{"formula": "tetragonal LiYO2", "sg": "I4_1/amd, no. 141", "expt.": "LiYO2 (phase not stated): density 4.12 g/cm³", "xc": "r²SCAN", "ρ [g/cm³]": 4.16, "energy relative to competing phases [meV per atom]": 30, "cohesive energy [eV atom⁻¹]": 5.98}
{"formula": "Pd2SnRuTe6", "sg": "Pnma, no. 62", "xc": "r2SCAN+rVV10", "ρ [g/cm³]": 8.10, "energy relative to competing phases [meV per atom]": 53, "cohesive energy [eV atom⁻¹]": 3.73, "N(EF) [per eV per atom]": 0.32}
{"formula": "K2CoP", "sg": "Amm2, no. 38", "xc": "GGA-PBEsol", "ρ [g/cm³]": 2.80}
{"formula": "Cu2SiO5", "sg": "P-1, no. 2", "xc": "r²SCAN", "ρ [g/cm³]": 3.79, "energy relative to competing phases [meV per atom]": 87, "cohesive energy [eV atom⁻¹]": 4.77, "N(EF) [per eV per atom]": 0.08}
{"formula": "CoInTeO5", "sg": "P2_1/m, no. 11", "xc": "r2SCAN+U+rVV10", "ρ [g/cm³]": 6.25, "energy relative to competing phases [meV per atom]": 240}
{"formula": "CuCrTiO4", "sg": "P6_3, no. 173", "xc": "r2SCAN+U", "ρ [g/cm³]": 4.99, "energy relative to competing phases [meV per atom]": 88}
{"formula": "BiCuVO6", "sg": "P-1, no. 2", "xc": "r2SCAN+rVV10", "ρ [g/cm³]": 6.56, "energy relative to competing phases [meV per atom]": 68, "cohesive energy [eV atom⁻¹]": 4.76}
{"formula": "NiPd5", "sg": "P4/mmm, no. 123", "xc": "r²SCAN", "ρ [g/cm³]": 11.44, "energy relative to competing phases [meV per atom]": 2, "cohesive energy [eV atom⁻¹]": 4.21, "N(EF) [per eV per atom]": 1.12}
{"formula": "scandium monosilicide", "sg": "Cmcm, no. 63", "expt.": "ScSi (CrB type, Cmcm): density 3.36 g/cm³", "xc": "r²SCAN", "ρ [g/cm³]": 3.11, "energy relative to competing phases [meV per atom]": 212, "cohesive energy [eV atom⁻¹]": 5.00, "N(EF) [per eV per atom]": 0.56}
{"formula": "Zn3MoO6", "sg": "P-421m", "xc": "r²SCAN", "ρ [g/cm³]": 5.64, "energy relative to competing phases [meV per atom]": 56, "cohesive energy [eV atom⁻¹]": 4.50}
{"formula": "WGaSi", "sg": "P4/nmm, no. 129", "xc": "r²SCAN", "ρ [g/cm³]": 10.86, "energy relative to competing phases [meV per atom]": 132, "cohesive energy [eV atom⁻¹]": 5.22, "N(EF) [per eV per atom]": 0.58}
{"formula": "LaAlSiS5", "sg": "Cc, no. 9", "xc": "r2SCAN+rVV10", "ρ [g/cm³]": 3.45, "energy relative to competing phases [meV per atom]": 36, "cohesive energy [eV atom⁻¹]": 4.99}
{"formula": "Sn3VO5", "sg": "P2_1/c, no. 14", "xc": "r2SCAN+U+rVV10", "ρ [g/cm³]": 5.58, "energy relative to competing phases [meV per atom]": 48}
{"formula": "K4BN2Cl", "sg": "Cmmm, no. 65", "xc": "r²SCAN", "ρ [g/cm³]": 2.12, "energy relative to competing phases [meV per atom]": 72, "cohesive energy [eV atom⁻¹]": 3.47}
{"formula": "CaAg2VO4", "sg": "P4_2/mcm, no. 132", "xc": "r2SCAN+U", "ρ [g/cm³]": 4.79, "energy relative to competing phases [meV per atom]": 313, "N(EF) [per eV per atom]": 0.17}
{"formula": "MgAlPO", "sg": "P2, no. 3", "xc": "r2SCAN+rVV10", "ρ [g/cm³]": 2.65, "energy relative to competing phases [meV per atom]": 104, "cohesive energy [eV atom⁻¹]": 4.77}
{"formula": "TiMnSi", "sg": "Pnma, no. 62", "xc": "r²SCAN", "ρ [g/cm³]": 5.12, "energy relative to competing phases [meV per atom]": 13, "cohesive energy [eV atom⁻¹]": 4.85, "N(EF) [per eV per atom]": 0.21}
{"formula": "BaNi3Se4", "sg": "P6/mmm, no. 191", "xc": "r²SCAN", "ρ [g/cm³]": 5.43, "energy relative to competing phases [meV per atom]": 146, "cohesive energy [eV atom⁻¹]": 3.98, "N(EF) [per eV per atom]": 0.07}
{"formula": "La4O5", "sg": "P-3m1, no. 164", "xc": "r²SCAN", "ρ [g/cm³]": 6.00, "energy relative to competing phases [meV per atom]": 33, "cohesive energy [eV atom⁻¹]": 6.70}
{"formula": "LaCuSiTe4", "sg": "Ama2, no. 40", "xc": "r2SCAN+rVV10", "ρ [g/cm³]": 5.88, "energy relative to competing phases [meV per atom]": 51, "cohesive energy [eV atom⁻¹]": 4.03}
{"formula": "GaSi3", "sg": "P-3, no. 147", "xc": "r²SCAN", "ρ [g/cm³]": 3.12, "energy relative to competing phases [meV per atom]": 31, "cohesive energy [eV atom⁻¹]": 4.18, "N(EF) [per eV per atom]": 0.06}
{"formula": "manganese sulfite", "sg": "R-3, no. 148", "expt.": "MnSO3 (phase not stated): density 4 g/cm³ (298 K)", "xc": "r2SCAN+U", "ρ [g/cm³]": 3.46, "energy relative to competing phases [meV per atom]": 89}
{"formula": "La2ZnNiS5", "sg": "Pnma, no. 62", "xc": "r2SCAN+rVV10", "ρ [g/cm³]": 5.19, "energy relative to competing phases [meV per atom]": 53, "cohesive energy [eV atom⁻¹]": 5.07}
{"formula": "CoSnF7", "sg": "C2221", "xc": "r2SCAN+U+rVV10", "ρ [g/cm³]": 4.72, "energy relative to competing phases [meV per atom]": 20}